## tetragonal RhCr5 (P4/mmm), Co on the Cr site (13-fold site), site fraction 1/20
r2SCAN meta-GGA results
remark: doubtful
lattice constant a: 2.966 Å
lattice constant c: 8.970 Å
mean distance from the doped site to its 13 nearest neighbours: 2.723 Å
change in volume per atom: -0.571 %

## Sb4AsTe7 (P-3m1)
rVV10 results
lattice constant a: 4.440 Å
lattice constant c: 23.22 Å

## hexagonal Ga2FeZr6 (P-62m)
r2SCAN meta-GGA results
lattice constant a: 7.835 Å
lattice constant c: 3.349 Å

## triclinic NiCsAs (P-1)
r2SCAN meta-GGA results
lattice constant a: 4.100 Å
lattice constant b: 6.746 Å
lattice constant c: 7.173 Å
density: 4.865 g/cm³
mean distance to the nearest neighbour: 2.683 Å
mean distance from Ni to its 5 nearest neighbours: 2.362 Å

## monoclinic Rb2Po3 (Cc)
r2SCAN meta-GGA results
lattice constant a: 8.749 Å
lattice constant b: 11.91 Å
lattice constant c: 8.553 Å

## rhombohedral Al2Hf2Si2C5 (R3m)
r2SCAN meta-GGA results
lattice constant a: 3.260 Å
lattice constant c: 40.46 Å

## Ag7Al3 (Pm), Cd substituting for Ag (site 3 of 7), 1 in 28
r2SCAN meta-GGA results
lattice constant a: 4.030 Å
lattice constant b: 4.051 Å
lattice constant c: 10.42 Å
mean distance from the doped site to its 12 nearest neighbours: 2.913 Å
change in volume per atom: 0.431 %

## trigonal Al2CrZr3C2 (P3m1)
r2SCAN meta-GGA results
lattice constant a: 3.243 Å
lattice constant c: 14.12 Å

## monoclinic Pb7S2Se5 (C2/m), P on the S site, site fraction 1/6
r2SCAN meta-GGA results
lattice constant a: 7.486 Å
lattice constant b: 4.307 Å
lattice constant c: 24.86 Å
mean distance from the doped site to its 6 nearest neighbours: 2.915 Å
change in volume per atom: -0.598 %

## trigonal Ni4Co3Fe3 (P3m1)
r2SCAN meta-GGA results
lattice constant a: 2.480 Å
lattice constant c: 20.54 Å

## tetragonal BiSeO (I4/mmm), N on the O site, site fraction 1/10
r2SCAN meta-GGA results
lattice constant a: 4.004 Å
lattice constant c: 15.64 Å
mean distance from the doped site to its 4 nearest neighbours: 2.286 Å
change in volume per atom: 1.138 %

## tetragonal Ni3Fe2Mn (P4/mmm), Au on the Ni site (site 4 of 4), 16.7% Au doping
DFT (PBEsol) results
lattice constant a: 2.575 Å
lattice constant c: 21.18 Å
mean distance from the doped site to its 12 nearest neighbours: 2.729 Å
change in volume per atom: 9.882 %

## trigonal FeMn4Ge3 (P-31m)
r2SCAN meta-GGA results
lattice constant a: 7.195 Å
lattice constant c: 4.952 Å

## Mo4Co4GeSi3 (C2), As substituting for Si (site 1 of 2), 1 in 9
r2SCAN meta-GGA results
lattice constant a: 4.849 Å
lattice constant b: 8.239 Å
lattice constant c: 7.419 Å
mean distance from the doped site to its 12 nearest neighbours: 2.578 Å
change in volume per atom: 0.769 %

## Cu2GeSe3 (P31m), Bi substituting for Ge, 1 in 6
r2SCAN meta-GGA results
lattice constant a: 6.888 Å
lattice constant c: 6.514 Å
mean distance from the doped site to its 4 nearest neighbours: 2.830 Å
change in volume per atom: 2.300 %

## rhombohedral SbAt3 (R-3)
rVV10 results
lattice constant a: 7.671 Å
lattice constant c: 20.82 Å
density: 7.061 g/cm³
mean distance to the nearest neighbour: 3.152 Å
mean spacing of the layers: 6.939 Å

## monoclinic Si5C (Cm)
r2SCAN meta-GGA results
lattice constant a: 11.76 Å
lattice constant b: 3.581 Å
lattice constant c: 10.23 Å

## scheelite-type MoCaO4, Sn on the Ca site, site fraction 1/4
r2SCAN meta-GGA results
lattice constant a: 5.264 Å
lattice constant c: 11.47 Å
mean distance from the doped site to its 8 nearest neighbours: 2.513 Å
change in volume per atom: 2.230 %

## tetragonal Bi8Ni3Ca4 (P-4m2)
r2SCAN meta-GGA results
lattice constant a: 4.542 Å
lattice constant c: 19.54 Å

## Zr5BN4 (I4/m), Ti substituting for Zr (next to 1 B and 5 N), 1 in 15
r2SCAN meta-GGA results
lattice constant a: 7.327 Å
lattice constant c: 4.614 Å
mean distance from the doped site to its 6 nearest neighbours: 2.266 Å
change in volume per atom: -1.250 %

## orthorhombic AlSbO4 (Pnc2)
r2SCAN meta-GGA results
lattice constant a: 4.881 Å
lattice constant b: 4.487 Å
lattice constant c: 5.513 Å
density: 5.851 g/cm³
mean distance to the nearest neighbour: 1.902 Å
mean distance from Al to its 6 nearest neighbours: 1.932 Å

## monoclinic BiInS (C2/m)
HSE06+D3 results
lattice constant a: 12.65 Å
lattice constant b: 4.076 Å
lattice constant c: 8.011 Å
density: 6.334 g/cm³
mean distance to the nearest neighbour: 2.659 Å
β of the conventional cell: 115.4 °

## tetragonal Ga2NiFe (P4/mmm), Zn on the Fe site, site fraction 1/8
r2SCAN meta-GGA results
lattice constant a: 4.180 Å
lattice constant c: 2.841 Å
mean distance from the doped site to its 8 nearest neighbours: 2.580 Å
change in volume per atom: 5.904 %

## B2 CoSi, In on the Si site, site fraction 1/16
DFT (PBEsol) results
lattice constant a: 2.784 Å
mean distance from the doped site to its 8 nearest neighbours: 2.618 Å
change in volume per atom: 3.223 %

## monoclinic CrP (C2/c)
r2SCAN meta-GGA results
lattice constant a: 3.007 Å
lattice constant b: 7.953 Å
lattice constant c: 3.909 Å
density: 5.896 g/cm³
mean distance to the nearest neighbour: 2.244 Å
mean distance from P to its 9 nearest neighbours: 2.403 Å
experimental value: CrP (Pnma): density = 5.49 g/cm³ (theoretical density)

## BaMg2PtAu (I4mm)
r2SCAN meta-GGA results
lattice constant a: 4.410 Å
lattice constant c: 12.29 Å

## tetragonal ordered W0.5Mo0.5Pt (P4/mmm)
r2SCAN meta-GGA results
lattice constant a: 3.837 Å
lattice constant c: 4.134 Å

## tetragonal SnIn4Zn3Ba2 (P-4m2), Sr on the Ba site, 25% Sr doping
r2SCAN meta-GGA results
lattice constant a: 4.721 Å
lattice constant c: 11.77 Å
mean distance from the doped site to its 16 nearest neighbours: 3.673 Å

## SrCu3Ge2 (P63/mmc)
r2SCAN meta-GGA results
lattice constant a: 4.119 Å
lattice constant c: 14.46 Å

## tetragonal Ag8Y (I4/mmm)
r2SCAN meta-GGA results
lattice constant a: 8.867 Å
lattice constant c: 4.258 Å
density: 9.443 g/cm³
mean distance to the nearest neighbour: 2.886 Å
shortest distance between two atoms: 2.862 Å

## monoclinic SnPdS4 (P2/m)
HSE06+D3 results
lattice constant a: 5.670 Å
lattice constant b: 3.586 Å
lattice constant c: 6.151 Å
density: 4.692 g/cm³
mean distance to the nearest neighbour: 2.409 Å
β of the conventional cell: 91.05 °

## triclinic Al2In5NP6 (P1), Ge on the P site (site 3 of 6), site fraction 1/12
r2SCAN meta-GGA results
lattice constant a: 3.969 Å
lattice constant b: 8.987 Å
lattice constant c: 9.881 Å
mean distance from the doped site to its 4 nearest neighbours: 2.509 Å
change in volume per atom: 1.159 %